Simulation summary

Crystal & Symmetry & Case & Method & Remark & Result \\
\hline
ordered GeSb2S0.5Te3.5 & Pm & atomically thin sheet, layer count 1 & r²SCAN & doubtful & electron affinity (EA) 5.0 eV \\
intermetallic Rh3Ni4 & - & (001)-oriented film, approx. thickness: 12 Å, orientation: {100} (parent cubic basis), substitution: Co for outermost Rh & GGA-PBEsol & doubtful & net magnetization 1.0 Bohr magnetons per atom \\
intermetallic Sc2Ru3Al & Cmmm & (010) surface plane, 6.6 Å thick layer & r²SCAN & - & average distance from each atom to its closest neighbor 2.643 Å; film thickness measured between the outermost atomic centers 4.370 Å; shortest interatomic contact 2.588 Å \\
indium tin telluride (InSn2Te3) & P-3m1 & (11-20) surface plane, 4.4 Å thick layer & r²SCAN & - & average DOS within approximately ±0.2 eV of the Fermi level 0.385 states/eV per atom \\
calcium tin oxide (CaSnO3) & - & (110)-oriented film, about 12 Å thick, orientation given in the ordered crystal's axes, with barium in place of the outermost calcium & GGA-PBEsol & doubtful: the cells may differ in a second way, such as a distortion that only some of them made, so their differences needn't come from the stated change & electron affinity (EA) 2.5 eV \\
intermetallic TaTi4Pt3 & Cmmm & - & vdW-DF3-opt2 & doubtful: it includes the strain energy of another functional's geometry & enthalpy of mixing ΔH_mix from the Cmmm end members Ta5Pt3 and Ti5Pt3 1.220 meV atom⁻¹ \\
intermetallic Ba2Au & P-3m1 & - & HSE & - & average DOS within approximately ±0.4 eV of the Fermi level 0.715 states/eV per atom \\
ZrNb3CN3 & P3m1 & - & r²SCAN & - & average volume per atom 11 Å³/atom \\
CHf4N5Zr2 & C2/m & - & r²SCAN & - & a 5.589 Å; cell parameter along the b axis 9.701 Å; lattice constant c 5.595 Å \\
intermetallic AgCu2 & I4/mmm & (101) surface plane, 10.6 Å thick layer & rev-vdW-DF2 & doubtful: it includes the strain energy of another functional's geometry & surface formation energy 1.5 J/m2 \\
intermetallic Pt3Ag2 & R-3m & (0001) surface plane, 11.7 Å thick layer & GGA-PBEsol & - & surface formation energy 1.4 J/m2 \\
dreyerite (BiO4V) & - & sulfur dopant on an oxygen site, site fraction 1/24 & r²SCAN & - & substitution energy 3.2 eV \\